LDA gives cubic Tl$_2$SBr$_6$ (#225) a modulus of rigidity (Hill average) of 12.37 GPa, a Young's modulus (Voigt–Reuss–Hill average) of 32.53 GPa, a C$_{11}$ of 39.73 GPa, a C$_{12}$ of 24.01 GPa, a C$_{44}$ of 16.77 GPa and a frequency of the highest optical mode at Γ in the computed cell of 312.8 1/cm.
PBEsol gives monoclinic AgGaSeTe (#9) (remark: without LO-TO splitting) an ω$_{max}$(Γ) of 228 1/cm.
r²SCAN predicts that hexagonal Ta$_4$ZnC$_2$S (#187) has a formation energy of -0.64 eV atom⁻¹.
vdW-DF-cx predicts that monoclinic MgGeSb$_2$O$_8$ (#12) has a formation energy of -1.46 eV atom⁻¹.
PET-MAD-S 1.6 (machine-learned potential) predicts that tetragonal Pb$_4$SSe$_2$Te (#123) (+1% (001) biaxial strain) has a lowest optical phonon frequency at Γ (imaginary shown as negative) of -79.32 1/cm.
SevenNet-0 (machine-learned potential) predicts that tetragonal Mn$_2$Fe$_2$Ni (#107) (-0.5% [001] uniaxial strain) has an average volume per atom of 10.9 Å³/atom.
HSE06 gives rhombohedral RhAlF$_6$ (#148) a calculated energy band gap of 4.30 eV.
HSE06 predicts that In5AsSb4 (I-4m2) has a calculated smallest valence-to-conduction band gap at the same k-point of 0.151 eV.